Calculated properties

With HSE06, we obtain for a C–C defect pair (C_N–C_N) in hexagonal boron nitride (at the measured lattice, charge +1, spin 1/2, about C2v symmetry, nucleus: B with 2 N at 1.42 to 1.43 Å and 1 C at 1.52 Å, 1.52 Å from the atom with the most spin, mean of 2 alike) (remark: in a test radical the isotropic part was over 25% off the all-electron value) a principal ¹¹B hyperfine value (smallest in size) of -6.98 MHz, a principal ¹¹B hyperfine value (middle in size) of -7.20 MHz, a principal ¹¹B hyperfine value (largest in size) of -9.97 MHz and a core-polarization part of the isotropic ¹¹B hyperfine coupling of -0.29 MHz.